Simulation summary

Compound & Symmetry & System & Functional & Remark & Result \\
\hline
Al$_2$W$_3$Ti$_3$C$_4$ & #156 & - & PET-OMAD-S (machine-learned potential) & - & elastic constant C44 146.5 GPa \\
ZnCa$_3$F$_8$ & #65 & -3.6% biaxial strain in the (100) plane & GGA-PBEsol & doubtful & hole mass (harmonic mean over directions) 4.372 m_e \\
B2 FeCo & - & - & LAK & doubtful: it includes the strain energy of another functional's geometry & energy relative to the CuPt type structure -307.1 meV/atom \\
Ru$_5$GeSi$_2$ & #10 & -3% biaxial strain in the (100) plane & r²SCAN & doubtful: the average over energy may be far from the value at the Fermi level itself, and can even change the other way & density of states within about 0.4 eV of the Fermi level 0.665 states/eV per atom \\